Simulation summary

Crystal	Case	Functional	Remark	Quadrupole coupling C_Q of ¹⁷O [MHz]
amorphous InGaZnO4 with a low mass density of 4.75 g cm⁻³	O atom (bonded to 3 In and 1 Zn; 2.44 Å from the defect) at an O vacancy (charge 0; the missing O was bonded to 3 In and 1 Ga; nearest metals In at 1.6 Å, In at 2.2 Å, In at 2.5 Å, Ga at 2.6 Å and Zn at 3.4 Å)	LAK on r2SCAN geometries	such values missed their lab check; a learned potential made the glass; the sign means little, as η is near 1	1.34